First-principles data

According to LAK on r²SCAN geometries, a Ga atom (neighbours O at 1.80, 1.82 and 1.85 Å; H at 1.67 Å; nearest metal Ga at 2.83 Å; 1.67 Å from the defect) at an O vacancy holding one H (charge +1; as H on metal; the missing O was bonded to 2 Ga and 1 Zn; nearest metals Ga at 2.0 Å, Ga at 2.0 Å, Zn at 2.9 Å, Ga at 3.2 Å and Ga at 3.3 Å) in amorphous In-Ga-Zn oxide (In:Ga:Zn = 1:3:2) (remark: such values missed their lab check; a learned potential made the glass) has a quadrupole coupling C_Q of ⁷¹Ga of 15.1 MHz and a field-gradient asymmetry η of 0.86. According to HSE06 on r²SCAN geometries, a Ga atom (bonded to 5 O at 1.90 to 2.11 Å) in amorphous Ga2O3 (defect-free, quenched sample 4) (remark: such values missed their lab check; a learned potential made the glass; the sign means little, as η is near 1) has a quadrupole coupling C_Q of ⁷¹Ga of -20.0 MHz. At the HSE06 on r²SCAN geometries level, a Ga atom (bonded to 4 O; 3.63 Å from the defect) at interstitial H (charge -1; as H on metal; nearest metals Zn at 1.7 Å, Ga at 1.7 Å, Zn at 2.7 Å, Ga at 3.2 Å and Ga at 3.2 Å) in non-crystalline InGaZnO4 (remark: such values missed their lab check; a learned potential made the glass; usually not the lowest form at this charge) shows a quadrupole coupling C_Q of ⁷¹Ga of 22.5 MHz. At the r2SCAN level, a Ga atom (bonded to 4 O at 1.85 to 1.93 Å) in amorphous In-Ga-Zn oxide (In:Ga:Zn = 2:1:1) (defect-free, quenched sample 4) (remark: such values missed their lab check; a learned potential made the glass) shows a quadrupole coupling C_Q of ⁷¹Ga of 14.4 MHz and a field-gradient asymmetry η of 0.65. According to LAK on r²SCAN geometries, a Ga atom (bonded to 5 O at 1.80 to 2.16 Å) in amorphous InGaZnO_x (In/Ga/Zn molar ratio 2/3/1) (no defects, quench #1) (remark: such values missed their lab check; a learned potential made the glass) has a quadrupole coupling C_Q of ⁷¹Ga of -12.3 MHz. At the LAK on r²SCAN geometries level, a Ga atom (bonded to 4 O at 1.85 to 1.87 Å) in amorphous InGaZnO_x (In/Ga/Zn molar ratio 1/2/1) (no defects, quench #3) (remark: such values missed their lab check; a learned potential made the glass; the sign means little, as η is near 1) shows a quadrupole coupling C_Q of ⁷¹Ga of 12.4 MHz. At the HSE06 on r²SCAN geometries level, a Ga atom (bonded to 4 O at 1.83 to 1.85 Å) in amorphous indium-gallium oxide (2:1 In:Ga) (no defects, quench #1) (remark: such values missed their lab check; a learned potential made the glass) shows a quadrupole coupling C_Q of ⁷¹Ga of -9.7 MHz. At the LAK on r²SCAN geometries level, a Ga atom (bonded to 4 O at 1.81 to 1.91 Å) (the lower in coupling of 2 such) in amorphous InGaZnO_x (In/Ga/Zn molar ratio 2/2/1) (no defects, quench #8) (remark: such values missed their lab check; a learned potential made the glass) shows a quadrupole coupling C_Q of ⁷¹Ga of -22.9 MHz.